Relaxed structures from a DFT study of the 180° domain wall on (11-20) in wurtzite Zn0.750Be0.250O

They can include metastable forms and reference structures, such as a clean host or a free molecule. Learned potentials proposed many of the starting structures, and made any amorphous part.

The alloy with the wall at one place (30 Be, 120 O and 90 Zn atoms), relaxed in r2SCAN+rVV10:
240
Lattice="10.0003 0 -0.0001 0 10.6854 0 -0.121 2.7202 23.3034" pbc="T T T"
O 5.088 4.473 0.726
Zn 2.317 4.695 0.736
O 7.42 8.357 0.75
Be 4.605 2.877 0.837
Zn 9.748 2.92 0.84
O 7.778 3.013 0.841
Zn 7.104 4.785 0.81
O 2.696 8.294 0.82
Zn 4.739 8.355 0.786
Zn 9.411 8.402 0.841
Be 7.019 9.992 0.836
O 5.354 10.179 0.755
O 2.925 2.885 0.867
O 0.304 4.747 0.864
Zn 2.077 10.092 0.883
O 0.061 10.199 0.952
O 5.158 2.219 2.216
Zn 7.103 1.908 2.273
Zn 4.708 5.636 2.315
O 2.773 5.69 2.297
Zn 9.517 5.719 2.324
O 7.568 5.948 2.31
Be 7.08 7.54 2.253
O 7.711 10.714 2.289
Be 9.455 10.837 2.315
Zn 4.698 0.321 2.384
O 0.062 1.724 2.353
Zn 2.039 2.006 2.354
Zn 2.013 7.453 2.418
O 5.446 7.452 2.36
O 0.076 7.57 2.46
O 2.773 10.901 2.476
O -0.012 9.953 3.645
O 7.764 8.377 3.659
Zn 9.542 2.919 3.84
O 7.58 2.992 3.845
O 0.202 4.728 3.837
Be 9.534 8.372 3.75
Be 7.169 9.965 3.764
O 2.636 2.977 3.914
Zn 4.595 3.049 3.921
Zn 6.993 4.846 3.873
Zn 2.158 4.859 3.946
Zn 4.651 8.265 3.948
O 5.504 10.04 3.89
O 2.726 8.237 4.044
Zn 1.926 10 3.966
O 5.034 4.976 4.168
O 0.374 7.62 5.124
O 7.622 10.731 5.228
Zn 9.627 5.81 5.35
Zn 7.026 7.516 5.298
Zn 7.077 1.936 5.405
O 0.078 1.971 5.432
O 7.697 5.697 5.447
O 2.783 5.978 5.44
Be 2.192 7.532 5.389
Zn 9.576 10.791 5.386
Zn 2.042 1.96 5.455
O 5.126 1.995 5.478
Be 4.479 5.812 5.543
Zn 4.598 10.801 5.501
O 2.641 10.799 5.598
O 5.074 7.389 5.667
Zn 9.712 8.27 6.842
O 2.739 8.376 6.777
O 0.165 4.783 6.899
Zn 2.109 4.831 6.894
O 4.928 4.949 6.897
O 7.771 8.263 6.943
Be 2.194 9.98 6.944
O 2.619 2.978 6.967
Zn 9.493 2.974 6.991
Zn 6.896 4.771 6.955
Be 4.459 8.213 6.997
Zn 6.964 10.02 6.989
O 0.502 10.06 6.971
O 7.514 2.888 7.07
Zn 4.563 2.989 7.083
O 5.03 9.835 7.194
O 4.938 7.256 8.347
O 2.841 10.723 8.33
Be 4.447 5.562 8.391
Zn 2.092 1.867 8.466
O 0.141 1.996 8.543
Zn 9.499 5.595 8.529
O 2.831 5.674 8.473
O 0.216 7.395 8.496
Zn 6.905 7.405 8.462
Zn 2.178 7.486 8.458
Be 4.505 10.817 8.531
Zn 9.51 10.859 8.47
O 7.571 5.59 8.605
O 4.9 1.808 8.667
Zn 6.855 1.92 8.662
O 7.571 10.787 8.709
O 4.887 4.467 9.57
Be 4.422 2.941 9.917
O 5.237 10.154 9.906
O 2.792 2.85 9.969
Zn 6.76 4.549 10.042
O 0.184 4.625 10.033
Zn 2.211 4.675 9.976
Zn 4.725 8.249 10.048
Zn 9.397 8.299 9.973
Zn 2.109 10.106 10.039
Be 6.927 10.068 10.044
Zn 9.432 2.882 10.094
O 2.749 8.312 10.113
O 7.347 8.502 10.077
O 0.135 10.038 10.094
O 7.44 2.754 10.299
O 4.749 2.36 11.591
Zn 5.245 11.158 11.627
Be 7.641 1.935 11.719
Zn 2.775 2.111 11.742
Zn 0.162 5.612 11.684
O 2.139 5.567 11.703
O 6.812 5.661 11.663
O 9.462 7.388 11.684
O 7.25 10.916 11.715
O 2.013 11.052 11.738
O 9.28 2.021 11.829
O 4.729 7.209 11.847
Zn 2.684 7.38 11.773
Zn 7.478 7.482 11.75
Zn -0.009 10.938 11.78
Be 5.304 5.764 12.03
O 6.941 2.825 13.001
Be 5.292 2.985 13.015
O 4.822 4.695 13.105
O 4.499 10.138 13.125
Zn 7.568 4.692 13.184
Zn 0.168 2.911 13.259
O 2.081 2.974 13.313
Zn 2.85 4.741 13.269
O 9.493 4.718 13.262
O 1.937 8.281 13.297
Zn -0.023 8.361 13.267
Zn 2.563 10.112 13.315
Be 7.707 10.125 13.275
Zn 5.264 8.391 13.359
O 7.231 8.49 13.415
O 9.405 10.214 13.495
O 4.667 2.211 14.441
Zn 7.719 2.019 14.619
O 7.055 10.884 14.559
O 7.14 5.938 14.705
O 9.684 1.843 14.823
Zn 2.723 1.951 14.815
Zn 0.131 5.727 14.782
O 2.101 5.689 14.811
Zn 5.207 5.751 14.814
Be 7.62 7.546 14.798
Be 0.102 10.963 14.85
Zn 5.128 10.987 14.779
Zn 2.668 7.548 14.933
O 9.272 7.474 14.868
O 1.921 10.856 15.019
O 4.598 7.618 15.054
O 6.861 8.303 16.123
O 7.089 2.919 16.238
Zn 7.674 4.794 16.249
O 9.52 10.265 16.187
Zn 5.133 2.85 16.273
O 9.634 4.68 16.349
Zn 0.171 8.442 16.286
Zn 7.576 10.125 16.295
Zn 0.296 2.858 16.356
Zn 2.688 4.68 16.367
O 4.645 4.741 16.351
Be 5.19 8.434 16.362
O 4.524 10.068 16.449
Be 2.65 10.174 16.387
O 2.283 2.789 16.538
O 2.112 8.643 16.459
O 2.194 11.061 17.716
O 2.109 5.772 17.841
O 9.478 7.514 17.829
Zn 7.528 7.583 17.823
Be 2.796 12.624 17.847
Zn 0.15 5.713 17.906
O 7.143 5.673 17.895
Zn 5.196 5.768 17.927
Zn 2.83 7.562 17.92
O 4.795 7.721 17.85
Be 5.124 10.86 17.872
Zn 0.219 10.961 17.863
O 4.496 12.452 17.859
Zn 7.616 12.663 17.881
O 6.832 10.852 18.017
O 9.547 12.769 17.954
O 2.291 2.784 19.219
Be 5.181 8.455 19.309
O 4.664 10.041 19.251
O 9.203 10.062 19.318
Zn 5.098 2.905 19.395
O 7.046 2.974 19.447
Zn 2.578 4.753 19.423
O 4.522 4.752 19.43
Zn 0.141 8.333 19.436
O 6.849 8.547 19.418
Zn 2.727 10.107 19.351
Be 7.517 10.068 19.411
Zn 0.321 2.979 19.468
Zn 7.806 4.763 19.478
O 9.785 4.869 19.639
O 2.071 8.281 19.565
O 4.387 7.539 20.633
Be 2.652 7.467 20.849
O 1.989 5.89 20.936
O 9.563 7.234 20.927
Zn 7.627 7.557 20.927
Zn -0.023 10.939 20.907
O 1.939 11.002 20.883
Zn 5.248 10.987 20.907
Be 0.248 5.741 20.975
Zn 5.069 5.684 21.046
O 6.998 5.733 20.964
O 7.197 10.774 20.953
Zn 2.809 12.745 21.003
O 9.515 12.798 20.995
Zn 7.569 12.707 21.061
O 4.769 12.899 21.261
O 2.166 8.185 22.24
O 9.708 4.973 22.305
Zn 2.711 4.815 22.408
Zn 0.123 8.294 22.431
Zn 5.025 8.256 22.354
Zn 2.558 10.055 22.449
O 4.526 10.093 22.432
Be 7.623 10.064 22.424
O 2.057 3.03 22.469
Zn 0.064 3.107 22.523
Zn 7.648 4.761 22.475
O 7.044 8.577 22.489
O 9.285 10.046 22.505
Be 5.333 3.055 22.644
O 7.052 2.931 22.708
O 4.769 4.644 22.717

The alloy with the wall at one place (30 Be, 120 O and 90 Zn atoms), relaxed in r2SCAN+rVV10:
240
Lattice="10.0003 0 0 0 10.6854 0 -0.1209 2.7201 23.3034" pbc="T T T"
O 5.076 4.487 0.714
Zn 2.307 4.701 0.733
O 7.408 8.374 0.747
O 5.342 10.191 0.748
Be 4.595 2.889 0.819
Zn 9.74 2.935 0.841
O 7.77 3.027 0.844
Zn 7.093 4.797 0.806
O 2.682 8.298 0.8
Zn 4.727 8.372 0.762
Zn 9.396 8.42 0.829
Be 7.007 10.007 0.834
O 2.914 2.892 0.857
O 0.294 4.762 0.868
Zn 2.064 10.096 0.868
O 0.048 10.214 0.949
O 5.148 2.24 2.196
Be 7.064 7.563 2.243
Zn 7.092 1.929 2.279
Zn 2.019 2.02 2.345
O 2.757 5.702 2.294
Zn 4.692 5.665 2.284
Zn 9.497 5.737 2.323
O 7.55 5.969 2.301
O 5.43 7.475 2.342
O 7.694 10.735 2.285
Be 9.434 10.853 2.309
Zn 4.68 0.347 2.362
O 0.044 1.738 2.355
Zn 1.987 7.463 2.392
O 0.053 7.588 2.451
O 2.757 10.918 2.453
O 9.959 9.97 3.641
O 7.741 8.402 3.652
Be 9.508 8.389 3.74
Zn 9.524 2.94 3.836
O 7.565 3.023 3.845
O 0.182 4.751 3.841
Be 7.143 9.994 3.76
O 2.605 3.002 3.903
Zn 4.562 3.09 3.872
Zn 2.135 4.883 3.946
Zn 6.977 4.875 3.863
Zn 4.62 8.309 3.908
Zn 1.895 10.018 3.935
O 5.479 10.072 3.872
O 2.696 8.252 4.016
O 5.013 5.014 4.147
O 0.358 7.627 5.111
O 7.584 10.766 5.225
Zn 6.998 7.548 5.29
O 0.047 2.001 5.434
Zn 7.054 1.973 5.411
O 5.107 2.059 5.416
O 7.685 5.731 5.433
Zn 9.617 5.816 5.363
Be 2.154 7.556 5.36
Zn 9.534 10.824 5.374
Zn 2.008 2.006 5.46
Be 4.458 5.856 5.476
O 2.759 5.997 5.453
Zn 4.563 10.877 5.459
O 5.042 7.427 5.626
O 2.596 10.839 5.552
O 2.716 8.415 6.728
Zn 9.671 8.278 6.824
O 0.143 4.785 6.93
Zn 6.913 4.791 6.939
Zn 2.076 4.871 6.943
O 4.94 5.017 6.889
Be 4.443 8.332 6.923
O 7.739 8.321 6.919
Be 2.122 10.018 6.892
O 0.451 10.058 6.942
O 2.619 3.041 6.957
Zn 9.456 2.964 7.024
Zn 6.935 10.083 7.02
O 7.479 2.911 7.099
Zn 4.565 3.015 7.058
O 4.991 9.881 7.126
Be 4.429 5.949 8.053
O 2.719 10.752 8.231
O 4.917 7.424 8.287
O 0.241 7.378 8.429
Zn 2.227 7.504 8.388
Be 4.402 10.851 8.412
O 4.875 1.715 8.454
Zn 2.166 1.918 8.455
O 0.139 1.952 8.504
Zn 9.463 5.642 8.519
O 2.954 5.695 8.489
Zn 6.997 7.525 8.505
Zn 9.556 10.827 8.492
O 7.47 5.674 8.559
Zn 6.803 1.884 8.668
O 7.565 10.802 8.726
O 4.603 10.178 9.945
O 2.126 2.916 10.124
Zn 2.986 4.639 10.119
Zn 5.013 8.288 10.123
Zn 2.616 10.162 10.107
Zn 0.131 2.881 10.188
Zn 7.446 4.627 10.196
O 9.448 4.658 10.162
Zn 0.203 8.242 10.163
O 2.215 8.287 10.164
O 7.046 8.553 10.18
Be 7.737 10.039 10.226
O 9.394 9.969 10.252
O 6.9 2.738 10.441
O 4.913 4.553 10.454
Be 5.379 3.098 10.706
O 2.134 5.503 11.646
Zn 5.346 10.989 11.56
Be 7.608 1.955 11.74
Zn 2.803 2.072 11.706
O 9.23 2.084 11.713
Zn 0.206 5.53 11.693
Be 5.288 5.519 11.73
O 6.896 5.682 11.732
O 4.712 7.123 11.733
O 9.543 7.348 11.717
Zn 7.596 7.482 11.715
O 7.308 10.907 11.732
O 1.937 11.008 11.688
O 4.734 2.201 11.817
Zn 2.743 7.325 11.756
Zn -0.027 10.972 11.793
O 6.954 2.806 13.082
O 4.523 10.047 13.097
Zn 0.152 2.871 13.237
Be 5.288 2.922 13.221
O 4.84 4.616 13.153
O 2.078 2.917 13.302
Zn 2.865 4.691 13.25
Zn 7.572 4.7 13.253
O 9.51 4.681 13.299
O 1.98 8.248 13.277
Zn 0.022 8.341 13.303
Zn 5.293 8.266 13.285
Zn 2.585 10.088 13.285
Be 7.742 10.08 13.325
O 7.259 8.462 13.418
O 9.434 10.198 13.509
O 4.677 2.146 14.55
O 7.071 10.854 14.575
Zn 7.741 1.984 14.676
O 9.708 1.818 14.818
Zn 2.718 1.93 14.826
Zn 0.15 5.705 14.797
O 2.121 5.66 14.788
Zn 5.217 5.713 14.773
O 7.157 5.93 14.761
Be 7.634 7.527 14.809
Zn 5.137 10.905 14.754
Zn 2.698 7.52 14.92
O 9.293 7.455 14.884
Be 0.132 10.937 14.855
O 4.626 7.591 15.032
O 1.939 10.821 14.998
O 6.874 8.293 16.131
O 9.538 10.248 16.194
Zn 5.15 2.837 16.338
O 7.106 2.904 16.275
Zn 7.685 4.779 16.28
Zn 0.192 8.424 16.297
Be 5.204 8.407 16.349
Zn 7.593 10.105 16.314
Zn 0.305 2.845 16.356
Zn 2.708 4.665 16.354
O 4.662 4.727 16.354
O 9.647 4.663 16.367
O 2.131 8.615 16.446
O 4.525 10.041 16.449
Be 2.677 10.145 16.376
O 2.289 2.775 16.545
O 2.203 11.042 17.704
O 2.118 5.756 17.831
O 9.485 7.502 17.837
Zn 7.535 7.568 17.826
O 4.803 7.705 17.846
Be 2.799 12.608 17.85
Zn 0.16 5.703 17.914
O 7.151 5.663 17.921
Zn 5.204 5.755 17.92
Zn 2.84 7.544 17.915
Be 5.125 10.84 17.873
Zn 0.234 10.947 17.866
O 4.495 12.427 17.888
Zn 7.63 12.643 17.909
O 6.835 10.838 18.024
O 9.559 12.752 17.958
O 2.291 2.773 19.219
Be 5.184 8.441 19.302
O 4.666 10.023 19.251
Zn 2.73 10.093 19.341
O 9.203 10.054 19.319
Zn 5.101 2.898 19.404
Zn 2.581 4.743 19.415
O 4.524 4.743 19.429
Zn 0.145 8.328 19.438
O 6.851 8.537 19.419
Be 7.516 10.057 19.409
Zn 0.324 2.973 19.468
O 7.048 2.967 19.461
Zn 7.812 4.753 19.494
O 9.789 4.861 19.649
O 2.074 8.27 19.557
O 4.385 7.532 20.628
Be 2.649 7.459 20.843
O 1.988 5.886 20.928
O 9.564 7.232 20.93
Zn 7.629 7.551 20.924
O 7.193 10.771 20.95
Zn -0.024 10.937 20.901
O 1.937 10.995 20.869
Zn 5.245 10.985 20.894
Be 0.25 5.74 20.976
Zn 5.069 5.682 21.037
O 6.997 5.731 20.972
Zn 2.807 12.738 20.998
O 9.513 12.795 20.997
Zn 7.568 12.701 21.072
O 4.765 12.894 21.266
O 2.159 8.181 22.233
O 9.707 4.981 22.312
Zn 5.025 8.259 22.336
Zn 2.705 4.815 22.401
Zn 0.117 8.298 22.429
Zn 2.552 10.05 22.434
O 4.52 10.094 22.422
Be 7.62 10.062 22.411
O 2.05 3.031 22.456
Zn 0.058 3.116 22.516
Zn 7.645 4.766 22.483
O 7.041 8.578 22.483
O 9.279 10.051 22.504
Be 5.326 3.061 22.638
O 7.047 2.939 22.709
O 4.761 4.65 22.71

The alloy with the wall at one place (30 Be, 120 O and 90 Zn atoms), relaxed in r2SCAN+rVV10:
240
Lattice="10.0003 0 0 0 10.6854 0 -0.1209 2.7201 23.3034" pbc="T T T"
Be 4.609 2.88 0.847
Zn 9.755 2.923 0.843
O 7.784 3.014 0.841
O 5.091 4.476 0.753
Zn 2.33 4.698 0.756
Zn 7.108 4.785 0.832
O 2.698 8.289 0.821
Zn 4.742 8.348 0.793
O 7.426 8.354 0.754
Zn 9.418 8.405 0.849
Be 7.023 9.991 0.835
O 5.356 10.172 0.754
O 2.931 2.883 0.871
O 0.316 4.748 0.884
Zn 2.084 10.09 0.882
O 0.067 10.202 0.957
O 5.161 2.225 2.228
Zn 7.108 1.917 2.278
O 2.785 5.695 2.318
Zn 9.526 5.729 2.34
O 7.577 5.959 2.32
Be 7.087 7.55 2.262
O 7.714 10.723 2.279
Be 9.46 10.848 2.316
Zn 4.699 0.326 2.374
O 0.067 1.734 2.361
Zn 2.044 2.016 2.368
Zn 4.717 5.639 2.35
Zn 2.019 7.459 2.426
O 5.452 7.456 2.374
O 0.083 7.582 2.473
O 2.776 10.91 2.47
O 7.768 8.398 3.657
O -0.011 9.972 3.651
Zn 9.548 2.944 3.837
O 7.587 3.02 3.834
Be 9.538 8.392 3.758
Be 7.175 9.989 3.753
O 2.644 2.996 3.923
Zn 4.601 3.066 3.927
O 0.214 4.753 3.861
Zn 6.998 4.87 3.886
O 5.505 10.056 3.887
Zn 2.17 4.88 3.977
O 2.729 8.254 4.047
Zn 4.655 8.28 3.956
Zn 1.925 10.016 3.963
O 5.041 4.991 4.225
O 0.38 7.655 5.139
O 7.63 10.777 5.192
Zn 7.025 7.552 5.301
O 0.081 2.007 5.435
Zn 7.093 1.98 5.407
O 7.708 5.74 5.442
Zn 9.639 5.844 5.368
Be 2.191 7.566 5.398
Zn 9.581 10.827 5.388
Zn 2.041 1.999 5.476
O 5.138 2.033 5.497
O 2.794 6.007 5.47
Zn 4.586 10.845 5.472
Be 4.484 5.846 5.595
O 2.63 10.836 5.586
O 5.074 7.415 5.685
Zn 9.691 8.325 6.845
O 2.735 8.421 6.773
O 0.179 4.837 6.93
Zn 2.121 4.871 6.931
O 7.753 8.324 6.933
Be 2.186 10.034 6.943
Zn 6.953 10.084 6.943
O 2.632 3.02 6.983
O 7.542 2.961 7.047
Zn 9.522 3.019 6.999
Zn 6.917 4.836 6.959
O 4.943 4.998 7.017
Be 4.454 8.268 6.996
O 0.497 10.108 6.987
Zn 4.575 3.035 7.093
O 5.016 9.889 7.161
O 2.832 10.778 8.321
O 4.93 7.341 8.354
Zn 2.143 7.521 8.428
Zn 2.144 1.943 8.518
O 2.843 5.718 8.507
Be 4.447 5.721 8.46
O 0.188 7.466 8.505
Zn 6.901 7.521 8.489
Be 4.484 10.814 8.505
Zn 9.52 10.925 8.493
Zn 6.891 2.015 8.646
O 0.181 2.062 8.55
O 7.576 5.695 8.578
Zn 9.508 5.655 8.555
O 7.564 10.873 8.621
O 4.932 1.949 8.715
O 5.202 10.155 9.83
Zn 2.21 4.724 10.026
O 4.877 4.778 9.984
Zn 9.39 8.366 10.02
Zn 2.016 10.136 10.024
Be 6.878 10.216 10.009
O 2.872 2.905 10.063
Be 4.479 2.926 10.081
Zn 9.423 2.929 10.118
O 0.261 4.688 10.062
Zn 6.809 4.739 10.096
O 2.676 8.331 10.1
Zn 4.618 8.278 10.09
O 7.415 8.623 10.09
O 0.088 10.149 10.187
O 7.486 2.915 10.278
O 7.2 11.148 11.353
Be 6.818 2.065 11.5
O 5.129 2.316 11.481
Be 4.52 5.584 11.493
Zn 4.736 11.059 11.531
Zn 2.057 2.078 11.586
Zn 9.574 5.579 11.602
O 2.882 5.651 11.602
O 7.608 5.7 11.555
O 0.032 7.437 11.599
Zn 2.053 7.382 11.628
O 2.713 10.989 11.591
O 0.082 1.994 11.655
O 5.099 7.144 11.655
Zn 7.12 7.526 11.669
Zn 9.141 11.008 11.668
O 6.969 2.819 13.021
Be 5.295 2.991 13.017
O 4.879 4.627 12.981
Zn 7.473 4.702 13.201
O 4.588 10.012 13.193
Zn 0.128 2.911 13.334
O 2.103 2.964 13.324
Zn 2.843 4.7 13.271
O 9.494 4.685 13.313
Zn 5.179 8.216 13.322
Zn -0.021 8.339 13.298
O 1.964 8.288 13.344
Zn 2.597 10.094 13.28
O 7.244 8.384 13.472
O 9.342 10.173 13.508
Be 7.789 9.847 13.724
O 4.697 2.151 14.414
Zn 7.706 1.957 14.594
Zn 5.182 5.65 14.685
O 7.074 10.807 14.698
O 9.672 1.789 14.833
Zn 2.753 1.913 14.777
Zn 0.147 5.689 14.8
O 2.114 5.658 14.799
O 7.126 5.876 14.751
Be 7.613 7.444 14.842
Zn 5.137 10.92 14.794
O 9.276 7.431 14.885
Zn 2.693 7.514 14.936
Be 0.132 10.931 14.861
O 1.919 10.822 14.991
O 4.621 7.526 15.07
O 7.096 2.854 16.234
O 6.878 8.251 16.161
O 9.542 10.214 16.198
Zn 5.139 2.8 16.256
O 4.658 4.693 16.3
Zn 7.68 4.725 16.263
Zn 0.194 8.389 16.303
Zn 0.313 2.815 16.358
Zn 2.703 4.639 16.354
O 9.644 4.634 16.366
Be 5.207 8.369 16.371
Be 2.667 10.133 16.384
Zn 7.604 10.061 16.444
O 2.298 2.744 16.518
O 2.127 8.606 16.466
O 4.526 10.018 16.47
O 2.203 11.028 17.709
O 2.122 5.735 17.829
O 9.485 7.475 17.847
Be 2.805 12.593 17.836
O 7.148 5.618 17.904
Zn 0.162 5.674 17.913
Zn 5.199 5.717 17.878
Zn 2.842 7.526 17.927
Zn 7.532 7.521 17.863
O 4.806 7.676 17.865
Be 5.117 10.823 17.889
Zn 0.235 10.926 17.876
O 4.502 12.417 17.859
Zn 7.624 12.64 17.89
O 9.557 12.73 17.959
O 6.83 10.832 18.076
O 2.297 2.759 19.209
Be 5.184 8.418 19.325
O 4.663 10.007 19.267
O 9.208 10.034 19.332
Zn 5.104 2.88 19.389
Zn 2.588 4.73 19.422
O 4.532 4.729 19.414
Zn 0.148 8.305 19.448
O 6.854 8.517 19.44
Be 7.518 10.041 19.448
Zn 2.727 10.078 19.352
O 7.052 2.947 19.455
Zn 0.328 2.953 19.468
Zn 7.815 4.733 19.494
O 2.079 8.252 19.57
O 9.795 4.843 19.653
O 4.393 7.516 20.65
O 1.998 5.869 20.937
O 9.571 7.215 20.945
Be 2.659 7.445 20.859
Zn -0.018 10.919 20.918
O 1.945 10.982 20.882
Zn 5.25 10.968 20.914
Be 0.258 5.722 20.984
Zn 5.075 5.659 21.033
O 7.004 5.713 20.969
Zn 7.635 7.536 20.954
O 7.2 10.753 20.974
Zn 2.813 12.728 20.998
O 9.521 12.778 21
Zn 7.574 12.686 21.069
O 4.773 12.884 21.261
O 2.172 8.17 22.249
O 9.716 4.961 22.316
Zn 2.72 4.804 22.417
Zn 5.03 8.24 22.367
Zn 0.132 8.282 22.445
O 4.531 10.079 22.444
Be 7.627 10.054 22.446
O 2.064 3.018 22.463
Zn 0.072 3.096 22.521
Zn 7.654 4.75 22.484
O 7.048 8.565 22.507
Zn 2.563 10.042 22.454
O 9.292 10.035 22.522
Be 5.336 3.046 22.643
O 7.055 2.922 22.707
O 4.776 4.638 22.721

The alloy with the wall at one place (30 Be, 120 O and 90 Zn atoms), relaxed in r2SCAN+rVV10:
240
Lattice="10.0003 0 0 0 10.6854 0 -0.1209 2.7201 23.3034" pbc="T T T"
O 5.11 4.496 0.749
Zn 9.759 2.937 0.834
O 7.788 3.039 0.837
Zn 2.331 4.712 0.757
Zn 7.127 4.823 0.812
O 2.743 8.299 0.836
Zn 4.806 8.358 0.804
Zn 9.353 8.402 0.832
O 5.353 10.209 0.781
O 2.942 2.902 0.877
Be 4.621 2.898 0.851
O 0.315 4.769 0.868
O 7.404 8.44 0.918
Be 7.024 10.024 0.906
Zn 2.081 10.082 0.899
O 0.063 10.193 0.965
O 5.164 2.245 2.239
Zn 7.112 1.955 2.284
O 2.782 5.704 2.322
Zn 9.53 5.747 2.332
O 7.579 5.975 2.322
Be 7.085 7.589 2.307
O 7.721 10.771 2.336
Be 9.462 10.857 2.327
Zn 4.697 0.344 2.404
O 0.077 1.746 2.352
Zn 2.052 2.026 2.367
Zn 4.717 5.647 2.353
Zn 2.019 7.473 2.422
O 5.445 7.458 2.415
O 0.08 7.601 2.465
O 2.773 10.917 2.486
O 7.775 8.41 3.716
O -0.007 9.981 3.667
Zn 9.553 2.944 3.834
Be 9.534 8.401 3.764
Be 7.179 10.003 3.799
O 2.644 2.998 3.934
O 7.591 3.032 3.859
Zn 4.602 3.071 3.945
O 0.211 4.757 3.851
Zn 7 4.885 3.883
O 5.508 10.066 3.914
Zn 2.167 4.882 3.974
Zn 4.645 8.291 3.977
Zn 1.929 10.02 3.979
O 2.721 8.253 4.06
O 5.041 4.992 4.231
O 0.38 7.65 5.154
Zn 7.021 7.548 5.333
O 7.628 10.769 5.259
O 0.087 2.001 5.431
Zn 7.091 1.974 5.415
Zn 9.633 5.839 5.361
Be 2.182 7.559 5.405
Zn 9.584 10.82 5.409
Zn 2.047 1.988 5.479
O 5.137 2.029 5.513
O 7.703 5.73 5.461
O 2.791 5.999 5.476
Zn 4.595 10.837 5.505
Be 4.48 5.838 5.595
O 2.637 10.826 5.613
O 5.069 7.408 5.7
O 2.732 8.407 6.789
O 0.175 4.825 6.922
Zn 2.118 4.851 6.925
Zn 9.689 8.311 6.864
O 2.63 3.001 6.996
Zn 9.523 3.004 6.993
Zn 6.909 4.8 6.958
O 4.936 4.974 7.021
Be 4.45 8.249 7.009
O 7.751 8.301 6.976
Be 2.189 10.018 6.965
O 0.497 10.094 7.009
Zn 6.965 10.064 7.015
O 7.543 2.926 7.077
Zn 4.571 3.009 7.119
O 5.024 9.876 7.195
Be 4.433 5.692 8.449
O 4.921 7.306 8.356
Zn 2.12 7.486 8.425
O 2.841 10.759 8.35
Zn 2.146 1.921 8.529
O 0.181 2.042 8.542
Zn 9.487 5.639 8.539
O 2.834 5.685 8.514
O 0.164 7.451 8.536
Zn 6.894 7.465 8.511
Be 4.497 10.809 8.535
Zn 9.529 10.902 8.523
O 7.553 5.632 8.6
O 4.938 1.911 8.741
Zn 6.888 1.959 8.66
O 7.574 10.823 8.733
O 5.216 10.137 9.872
Zn 2.178 4.673 10.016
O 4.873 4.682 10.003
Zn 2.022 10.118 10.046
O 2.887 2.865 10.071
Be 4.497 2.944 10.109
Zn 9.415 2.922 10.091
Zn 6.811 4.649 10.106
O 0.224 4.691 10.059
O 2.644 8.305 10.089
Zn 4.579 8.259 10.062
Zn 9.369 8.345 10.062
O 7.392 8.54 10.123
Be 6.882 10.114 10.084
O 0.094 10.126 10.21
O 7.481 2.796 10.316
Be 4.447 5.512 11.539
Zn 4.665 11.088 11.523
O 0.153 2.001 11.613
Zn 2.058 2.062 11.619
O 5.165 2.317 11.595
O 2.825 5.609 11.599
O 7.605 5.633 11.58
Zn 9.525 5.614 11.606
O 5.021 7.07 11.6
Zn 1.981 7.365 11.624
O 7.25 10.947 11.63
Be 6.857 2.067 11.652
Zn 6.959 7.439 11.706
O 0.023 7.485 11.698
O 2.727 10.941 11.654
Zn 9.231 10.982 11.752
O 7.532 2.798 12.96
Be 4.51 3.021 13.022
O 4.942 4.645 12.956
O 5.166 9.98 13.044
O 2.842 2.968 13.132
Zn 6.965 4.642 13.101
Be 6.799 10.013 13.128
Zn 9.557 2.915 13.165
O 0.157 4.711 13.181
Zn 2.171 4.764 13.187
Zn 4.536 8.176 13.152
O 2.543 8.267 13.231
Zn 9.385 8.477 13.227
Zn 2.041 10.106 13.227
O 7.355 8.453 13.319
O 0.052 10.262 13.407
O 4.771 2.132 14.483
O 7.063 10.806 14.533
Zn 7.658 1.905 14.688
Zn 5.066 5.703 14.676
O 7.081 5.886 14.656
O 9.752 1.86 14.784
Zn 2.754 1.985 14.796
Zn 0.049 5.744 14.803
Be 7.526 7.496 14.763
Zn 5.072 10.903 14.783
Be 0.243 11.011 14.847
O 2.068 5.704 14.882
O 9.214 7.462 14.883
Zn 2.611 7.533 15.01
O 4.579 7.555 15.059
O 2.055 10.888 15.055
O 6.844 8.261 16.091
O 9.559 10.278 16.13
Zn 7.618 4.772 16.201
Zn 7.611 10.063 16.239
Zn 5.151 2.82 16.29
Zn 0.299 2.871 16.334
O 7.11 2.88 16.261
O 4.669 4.712 16.305
O 9.585 4.668 16.341
Zn 0.165 8.441 16.261
Be 5.189 8.376 16.329
Zn 2.716 4.67 16.377
Be 2.716 10.171 16.403
O 2.292 2.784 16.531
O 2.098 8.658 16.492
O 4.519 10.023 16.458
O 2.222 11.054 17.734
Zn 7.536 7.54 17.779
O 9.488 7.5 17.809
O 4.8 7.689 17.845
Zn 0.251 10.948 17.827
Be 2.812 12.61 17.848
O 7.149 5.636 17.881
Zn 0.149 5.69 17.889
Zn 5.2 5.738 17.886
O 2.111 5.758 17.851
Zn 2.837 7.545 17.928
Be 5.147 10.827 17.864
O 4.515 12.422 17.867
Zn 7.647 12.619 17.892
O 9.577 12.755 17.941
O 6.861 10.805 17.972
O 2.309 2.772 19.225
Be 5.202 8.427 19.293
O 4.694 10.016 19.25
Be 7.54 10.035 19.344
O 9.235 10.048 19.289
Zn 5.117 2.884 19.397
Zn 2.592 4.741 19.428
O 4.539 4.731 19.41
Zn 7.82 4.712 19.45
Zn 0.163 8.312 19.413
O 6.875 8.511 19.382
Zn 2.754 10.095 19.358
O 7.066 2.923 19.457
Zn 0.337 2.963 19.463
O 9.8 4.853 19.634
O 2.09 8.272 19.576
O 4.408 7.519 20.635
O 7.011 5.672 20.943
O 2.008 5.879 20.944
O 9.588 7.223 20.917
Be 2.671 7.455 20.856
Zn 7.647 7.477 20.86
O 7.218 10.743 20.884
Zn 0.024 10.936 20.872
O 1.979 10.991 20.9
Zn 5.261 10.974 20.903
Be 0.266 5.726 20.97
Zn 5.081 5.658 21.031
Zn 2.83 12.747 21.014
O 9.534 12.784 21.001
Zn 7.587 12.687 21.092
O 4.793 12.887 21.274
O 2.193 8.186 22.249
Be 7.704 9.929 22.187
O 9.722 4.968 22.308
Zn 2.726 4.812 22.426
Zn 5.037 8.238 22.351
Zn 0.155 8.284 22.419
O 7.073 8.522 22.424
O 2.071 3.026 22.482
Zn 0.077 3.099 22.533
Zn 7.66 4.754 22.487
O 9.284 10.039 22.47
Zn 2.604 10.056 22.472
O 4.577 10.087 22.451
O 7.069 2.924 22.731
Be 5.351 3.056 22.664
O 4.787 4.653 22.726
